First-principles data

## SrCu₂GeS₄ in #121, on the lattice of CaCu2GeS4
AK13 results
optical absorption threshold at 10 per micron: 2.474 eV
reflectance at 589 nm: 22.01 %
refractive index n (λ = 589 nm): 2.768
extinction coefficient k at 589 nm: 0.009
refractive index n (λ = 193 nm): 2.179
extinction coefficient k at 193 nm: 0.757